r2SCAN+rVV10 predicts that a top Zn atom (originally bonded to 5 F) carrying 2 dmae (the surface has 2 F fewer; dmae = 2-dimethylaminoethoxide) on ZnF2(110) (1.65 nm² cell) (remark: a state may be metastable) has a Bader charge of the Zn atom of 1.45 e, a total Bader charge of the ligands of -1.01 e, an outward displacement of the Zn atom of 0.08 Å, a length of the Zn atom's shortest bond to the surface of 1.96 Å and a number of the Zn atom's remaining bonds to the surface of 3.
r2SCAN+rVV10 gives the point defect Zn_i in orthorhombic Sb2Se3 (Pnma) a Bader charge of the Zn atom (defect charge +2) of 0.81 e and a Bader charge of the Zn atom (defect charge 0) of 0.63 e.